DFT results

isolated slab with 3 metal-atom layers built from bulk P42/nmc Hf<sub>0.5</sub>Zr<sub>0.5</sub>O<sub>2</sub> in the (101) orientation, hkl relative to a 3.6 Å × 3.6 Å × 5.2 Å cell, alternating Hf and Zr cation planes, unpassivated by r²SCAN+rVV10 (remark: not checked against measurements; it may have no barrier to the lower form; only metastable) → in-plane surface stress τ in the direction of the 7.16 Å cell vector (positive in tension) 5.82 N/m, surface stress in the in-plane direction orthogonal to the 7.16 Å edge of the surface cell (positive values tensile) 4.92 N/m, absolute value of the shear surface stress τ<sub>xy</sub> with x parallel to the 7.16 Å lattice vector 0.15 N/m